Computed values

At the r2SCAN+rVV10 level, the reaction Si-O + H2 → Si-H + H-O of one molecule with one Si-O bond in a-Al₂SiO₅ (at one 1.57 Å bond picked for a low transition state, with the attacked Si bonded to 4 O, and the leaving O to 1 Si and 1 Al at an angle of 147° to the bond, in the product) (remark: a learned potential made the glass; the attacked bond doesn't fully break) shows a q_Bader(attacked Si) of 3.13 e, a Bader charge q(O) of the leaving atom of -1.53 e, a Bader charge on the attacking H atom of the molecule of -0.68 e and a net Bader charge on the transferring H of 0.67 e.

According to r2SCAN+rVV10, the reaction Si-O + NH3 → Si-NH2 + H-O of one molecule with one Si-O bond in a-Y₂Si₂O₇ (at one 1.67 Å bond picked as typical, with the attacked Si bonded to 4 O, and the leaving O to 2 Si at an angle of 123° to the bond, before the molecule comes) (remark: a learned potential made the glass) has a q_Bader(attacked Si) of 3.22 e and a Bader charge q(O) of the leaving atom of -1.66 e.

At the r2SCAN+rVV10 level, the reaction Si-O + H2 → Si-H + H-O of one molecule with one Si-O bond in a-Zn₂SiO₄ (at one 1.62 Å bond picked for a low transition state, with the attacked Si bonded to 4 O, and the leaving O to 1 Si and 2 Zn at angles of 120° and 141° to the bond, before the molecule comes) (remark: a learned potential made the glass) shows a q_Bader(attacked Si) of 3.23 e and a Bader charge q(O) of the leaving atom of -1.49 e.

According to r2SCAN+rVV10, the reaction Si-C + HBr → Si-Br + H-C of one molecule with one Si-C bond in organosilicate glass (SiCOH) with CH2 as a quarter of its bridges (modelled as Si32C16O48H32) (at one 1.85 Å bond picked as typical, with the attacked Si bonded to 2 O and 2 C, and the leaving C to 2 H and 2 Si at angles of 109°, 109° and 110° to the bond, in the product) (remark: the glass is a bond-switching model) has a q_Bader(attacked Si) of 2.98 e, a Bader charge q(C) of the leaving atom of -0.82 e, a Bader charge of the molecule-derived Br of -0.68 e and a net Bader charge on the transferring H of 0.04 e.

At the r2SCAN+rVV10 level, the reaction Si-CH3 + CH3OH → Si-OCH3 + CH4 of one molecule with one Si-CH3 bond in carbon-doped oxide (SiCOH) with one CH3 for every three Si (amorphous Si₃₀C₁₀O₅₅H₃₀ model) (at one 1.83 Å bond picked for a low product, with the attacked Si bonded to 3 O and 1 C, and the leaving C to 3 H and 1 Si at angles of 110°, 111° and 112° to the bond, with the molecule beside it, before it reacts) (remark: the glass is a bond-switching model) shows a q_Bader(attacked Si) of 3.15 e, a Bader charge q(C) of the leaving atom of -0.74 e, a Bader charge of the molecule-derived O of -1.18 e and a net Bader charge on the transferring H of 0.62 e.

According to r2SCAN+rVV10, the reaction Si-Si + HCl → Si-Cl + H-Si of one molecule with one Si-Si bond in hydrogenated amorphous silicon (a-Si:H) containing 10% hydrogen (H₁₂Si₁₀₈ supercell) (at one 2.29 Å bond picked for a low transition state, with the attacked Si bonded to 4 Si, and the leaving Si to 4 Si at angles of 62°, 111° and 138° to the bond, before the molecule comes) (remark: a learned potential made the glass) has a q_Bader(attacked Si) of -0.11 e and a Bader charge q(Si) of the leaving atom of -0.19 e.

According to r2SCAN+rVV10, the reaction Si-O + H2 → Si-H + H-O of one molecule with one Si-O bond in borosilicate glass with a 4:15 molar ratio of boron to silicon (model composition Si₃₀B₈O₇₂) (at one 1.62 Å bond picked as typical, with the attacked Si bonded to 4 O, and the leaving O to 2 Si at an angle of 136° to the bond, at the transition state) (remark: the glass is a bond-switching model) has a q_Bader(attacked Si) of 3.23 e, a Bader charge q(O) of the leaving atom of -1.55 e, a Bader charge on the attacking H atom of the molecule of -0.61 e and a net Bader charge on the transferring H of 0.60 e.

At the r2SCAN+rVV10 level, the reaction Si-O + HCl → Si-Cl + H-O of one molecule with one Si-O bond in amorphous MgSiO3 (at one 1.62 Å bond picked for a low product, with the attacked Si bonded to 4 O, and the leaving O to 1 Si and 2 Mg at angles of 93° and 145° to the bond, before the molecule comes) (remark: a learned potential made the glass) shows a q_Bader(attacked Si) of 3.22 e and a Bader charge q(O) of the leaving atom of -1.63 e.

According to r2SCAN+rVV10, the reaction Si-O + H2S → Si-SH + H-O of one molecule with one Si-O bond in BPSG dielectric containing three boron and two phosphorus atoms per 14 silicon atoms (represented by Si₂₈B₆P₄O₇₅) (at one 1.62 Å bond picked as typical, with the attacked Si bonded to 4 O, and the leaving O to 2 Si at an angle of 143° to the bond, in the product) (remark: the glass is a bond-switching model) has a q_Bader(attacked Si) of 3.12 e, a Bader charge q(O) of the leaving atom of -1.46 e, a Bader charge of the molecule-derived S of -0.62 e and a net Bader charge on the transferring H of 0.66 e.

At the r2SCAN+rVV10 level, the reaction Si-O + H2S → Si-SH + H-O of one molecule with one Si-O bond in a-Si₂N₂O (at one 1.63 Å bond picked for a low transition state and for a low product, with the attacked Si bonded to 3 O and 1 N, and the leaving O to 2 Si at an angle of 120° to the bond, before the molecule comes) (remark: a learned potential made the glass) shows a q_Bader(attacked Si) of 3.19 e and a Bader charge q(O) of the leaving atom of -1.62 e.

At the r2SCAN+rVV10 level, the reaction Si-O + NH3 → Si-NH2 + H-O of one molecule with one Si-O bond in a-ZrSiO₄ (at one 1.64 Å bond picked as typical, with the attacked Si bonded to 4 O, and the leaving O to 1 Si and 2 Zr at angles of 113° and 132° to the bond, at the transition state) (remark: a learned potential made the glass; other bonds change too) shows a q_Bader(attacked Si) of 3.20 e, a Bader charge q(O) of the leaving atom of -1.48 e, a Bader charge of the molecule-derived N of -1.44 e and a net Bader charge on the transferring H of 0.64 e.

According to r2SCAN+rVV10, the reaction Si-O + NH3 → Si-NH2 + H-O of one molecule with one Si-O bond in a-HfSiO₄ (at one 1.62 Å bond picked as typical, with the attacked Si bonded to 4 O, and the leaving O to 2 Si at an angle of 138° to the bond, in the product) (remark: a learned potential made the glass; other bonds change too) has a q_Bader(attacked Si) of 3.21 e, a Bader charge q(O) of the leaving atom of -1.45 e, a Bader charge of the molecule-derived N of -1.66 e and a net Bader charge on the transferring H of 0.67 e.